DFT results

Task: estimate the HSE06 ΔSCF result for a Si atom (bonded to 1 H at 1.44 Å and 3 O at 1.60 to 1.65 Å; bonded to the added H; 3.1 Å into the amorphous SiO2 from the interface) at interstitial H (charge -1; 2.3 Å into the amorphous SiO2 from the interface) in a stack of m-HfO₂(001) on a-SiO₂ (remark: atoms' shifts narrowly missed their lab check; one small model of the interface; includes a wider rearrangement of the stack; atoms move off their sites; the frozen core made Si's shifts 12% too large in test molecules).
Answer: Si 2p core-level shift relative to the same atom in the defect-free structure -1.20 eV

Task: estimate the PBEsol ΔSCF on r2SCAN geometries result for an oxygen antisite on the nitrogen site neighboring substitutional fluorine on the oxygen site in sinoite (Si₂N₂O) (charge -2, atom: Si with 1 O at 1.76 Å, 1 F at 1.81 Å, 2 N at 1.94 to 1.97 Å and 2 Si at 2.38 to 2.40 Å, 1.2 Å from the defect) (remark: such values missed their lab check; the frozen core may make Si's shifts 10 to 20% too large).
Answer: ΔE_B(Si 2p) relative to the perfect crystal -2.29 eV